An interstitial Mo atom in ferroelectric lithium niobate was studied in DFT-r2SCAN (remark: the guest may have taken a host atom's site), where its net atomic charge of Mo from Bader analysis, defect charge state +2 equals 1.86 e.